Computed values

Task: estimate the DFT (r2SCAN) result for C₃Mo₂Y₂ (space group C2/m, no. 12).
Answer: net moment 0.00 μB per atom

Task: estimate the r2SCAN+rVV10 result for CuP₃Si₂ (space group Cc, no. 9).
Answer: net moment 0.00 μB per atom

Task: estimate the DFT (r2SCAN) result for KPd₂ (space group Fd-3m, no. 227).
Answer: net moment 0.00 μB per atom

Task: estimate the r2SCAN+U+rVV10 result for Cl₄KMnRb (space group P2₁/m, no. 11) (remark: the magnetic order is undecided).
Answer: net moment 0.00 μB per atom